Formula  Symmetry  Theory  Absorption of a small sphere in water (400 to 700 nm) [μm²/μm³]  Absorption of a small sphere in water (700 to 1350 nm) [μm²/μm³]
Au6Cu5Ge  Cmmm  r²SCAN  25  2.2
Zn4MgCa3  P4/mmm  r²SCAN  26  4.0
MoTiGe  Pmmn  r²SCAN  11  4.2
Sr3Au2In9  Immm  r²SCAN  13  3.9
V2WAl  P4/mmm  r²SCAN  11  2.9
InNi2Ca2  C2/c  r²SCAN  22  5.4
ordered YPt2Ga1.5Al0.5  P-4m2  r²SCAN  25  5.1
NbTiGe  P-62m  r²SCAN  14  3.4